Computed values

Task: estimate the r2SCAN+rVV10 result for a rearranged form of fluorinated monoclinic ZrO2(-111), with F, after replacing 4.5 O per nm² by 2 F each (1.33 nm² cell) (remark: a rebuilt layer, which a real surface needn't reach; from a provisional projection).
Answer: mean ICOHP of the intact back bonds to F, O before the modification (surface Zr bonded to 1 F of the added atoms) -3.91 eV and mean ICOHP of the intact back bonds to F, O after the modification (surface Zr bonded to 1 F of the added atoms) -4.14 eV

Task: estimate the r2SCAN+rVV10 result for rearranged F-containing amorphous Al2O3 after replacement of 2.7 O/nm² with 2 F each (1.11 nm^2 surface supercell) (remark: from a provisional projection; one patch of a glass that a learned potential made).
Answer: mean ICOHP of the intact back bonds to F, O before the modification (surface Al bonded to 1 F of the added atoms) -5.34 eV and mean ICOHP of the intact back bonds to F, O after the modification (surface Al bonded to 1 F of the added atoms) -5.24 eV

Q: What does r2SCAN+rVV10 give for a wurtzite ZnO(0001) surface, pre-fluorinated with 5.6 bridging F per nm², onto which 1.8 HF per nm² have been adsorbed (1.08 nm^2 surface supercell) (remark: a rebuilt layer, which a real surface needn't reach; from a provisional projection; the polar slab has an unscreened field)?
A: The mean ICOHP of the intact back bonds to F, O before the modification (surface Zn bonded to 1 F of the added atoms) is -1.82 eV and the mean ICOHP of the intact back bonds to F, O after the modification (surface Zn bonded to 1 F of the added atoms) is -1.74 eV.